DFT results

We ran LAK on r2SCAN geometries on an O atom (bonded to 4 Zn; 3.64 Å from the defect) at an O vacancy (charge +2; the missing O was bonded to 1 Ga and 2 Zn; nearest metals Ga at 2.4 Å, Zn at 2.7 Å, Zn at 2.7 Å, Zn at 2.7 Å and Zn at 2.8 Å) in amorphous GaZnO_x (Ga/Zn = 1/5) (remark: such values missed their lab check; a learned potential made the glass) and found that its quadrupole coupling C_Q of ¹⁷O is -1.42 MHz.